We ran GGA-PBEsol on Co3NiGeSi3 [Pm, monoclinic] and found that its E_form is -0.54 eV per atom.

We ran LDA on PbSnSbCl [Amm2] (remark: doubtful: it includes the strain energy of another functional's geometry) and found that its E_form is -0.31 eV per atom.

When CuAuGe2 [Pmn2_1, orthorhombic] is calculated with PET-OMat-S (machine-learned potential), the E_form is 0.07 eV per atom.

When KLaTi2O6 [P4/mmm, tetragonal] (input structure: Amm2 (No. 38)) is calculated with MACE-MPA-0 (machine-learned potential), the E_form is -3.20 eV per atom.

We ran LDA on Hg3S2Te [C2, monoclinic] (P1 ordering, 13% unlike pairs) and found that its E_form is -0.20 eV per atom.

We ran PET-MAD-S 1.6 (machine-learned potential) on ZrTiIr4 [F-43m, cubic] and found that its E_form is -0.62 eV per atom.

We ran rev-vdW-DF2 on WCrTe4 [P-6m2, hexagonal] and found that its E_form is -0.04 eV per atom.

We ran vdW-DF-C09 on Pb4SnSe4Te [R3m] and found that its E_form is -0.55 eV per atom.

We ran MACE-MPA-0 (machine-learned potential) on Ga3AlN3As [Amm2, orthorhombic] and found that its E_form is -0.35 eV per atom.

When Ni4SiGe [P-6m2] is calculated with r²SCAN, the E_form is -0.34 eV per atom.

We ran r²SCAN+rVV10 on GeSSe [C2/m] (remark: doubtful: it includes the strain energy of another functional's geometry) and found that its E_form is -0.25 eV per atom.

We ran GGA-PBEsol on Y2ZrO5 [Pnma] and found that its E_form is -3.60 eV per atom.

We ran PET-OMat-S (machine-learned potential) on CoAl3 [P4/mmm, tetragonal] and found that its E_form is -0.21 eV per atom. As measured, CoAl3 (phase not stated) has a formation enthalpy of -36.4 kcal/mol (298 K).

We ran r²SCAN on SrGaSO2 [P4/mmm, tetragonal] (remark: doubtful: it includes the strain energy of another functional's geometry) and found that its E_form is -1.58 eV per atom.

We ran GGA-PBE on IrCo3 [P-6m2, hexagonal] and found that its E_form is 0.06 eV per atom.

We ran WC on YAlN2 [R-3m, rhombohedral] and found that its E_form is -1.39 eV per atom.

We ran PET-OMAD-S+D3(BJ) (machine-learned potential) on LiSbSe2 [Cm, monoclinic] and found that its E_form is -0.63 eV per atom.

We ran r²SCAN on K5RbS6 [Amm2, orthorhombic] (remark: doubtful: it includes the strain energy of another functional's geometry) and found that its E_form is -1.13 eV per atom.

When MgZnO2 [P3m1, trigonal] is calculated with GGA-PBEsol (remark: doubtful: it includes the strain energy of another functional's geometry), the E_form is -2.05 eV per atom.

When TiSi3C3Sn [P3m1, trigonal] is calculated with rev-vdW-DF2, the E_form is 0.01 eV per atom.

We ran MACE-MPA-0 (machine-learned potential) on ScYTa2O8 [C2, monoclinic] and found that its E_form is -3.35 eV per atom.

We ran LDA on Ga3Al2N4As [R3m, rhombohedral] and found that its E_form is -0.85 eV per atom.

We ran LAK on Ta2Si [I4/mcm] (remark: doubtful: it includes the strain energy of another functional's geometry) and found that its E_form is -0.59 eV per atom. Experimentally, it has a formation enthalpy of -30.7 kcal/mol, or -0.444 eV/atom (298 K).

We ran GGA-PBEsol on Ba4BiSb [Cmmm] and found that its E_form is -0.83 eV per atom.

We ran PBE+D3(BJ) on PbCaF4 [R-3m] and found that its E_form is -3.26 eV per atom.

When La4Fe3Sn8 [Pmm2, orthorhombic] is calculated with GGA-PBE, the E_form is -0.44 eV per atom.

When a nanosheet of BN (boron nitride) is calculated with PET-OMAD-S (machine-learned potential), the E_form is -1.36 eV per atom.

We ran MS2 on CoNi3Sn4 [R3, rhombohedral] (remark: doubtful: it includes the strain energy of another functional's geometry) and found that its E_form is -0.06 eV per atom.

When In2NCl [Pmn21] is calculated with SCAN (remark: doubtful: it includes the strain energy of another functional's geometry), the E_form is -0.30 eV per atom.

We ran MACE-MPA-0 (machine-learned potential) on AlB3As4 [Imm2, orthorhombic] (remark: doubtful: it includes the strain energy of another functional's geometry) and found that its E_form is 0.53 eV per atom.

We ran GGA-PBE on W12Pt2AgAl [P2/m] and found that its E_form is 0.13 eV per atom.

When Ru2FePb [Fm-3m, cubic] is calculated with revPBE (remark: doubtful: it includes the strain energy of another functional's geometry), the E_form is 0.45 eV per atom.